Computed values

regular Si–O bond near the m-HfO2(001)/a-SiO2 interface, 0.6 Å into the amorphous SiO2 from interface 1, total charge 0, reaction: Si-O + NH3 → Si-NH2 + H-O / RPBE (remark: one path at one site in one model; the bonds that change differ from those named; not checked against measurements) / energy of the initial state relative to the neutral site alone and NH3 in the gas 0.34 eV / energy of the final state relative to the neutral site alone and NH3 in the gas 0.63 eV